Calculated properties

AsB₂N [P4̄m2, no. 115], +1% biaxial strain in the (100) plane; r²SCAN; energy relative to the unstrained cell 2.997 meV/atom; mean in-plane stress, positive in tension 5.199 GPa